First-principles data

Task: estimate the HSE06 hybrid DFT result for La2Ni3PdAu3 (space group Cm) (remark: doubtful: the cell and its end members may not have kept one structure).
Answer: mixing energy relative to La2Ni3Pd4 and La2Ni3Au4 in the Fmmm structure -12.15 meV atom⁻¹

Q: What does MACE-MPA-0 (machine-learned potential) give for La2Ni3Pd2Au2 (space group Fmm2) (remark: doubtful: the cell and its end members may not have kept one structure)?
A: The mixing energy relative to La2Ni3Pd4 and La2Ni3Au4 in the Fmmm structure is -11.85 meV atom⁻¹.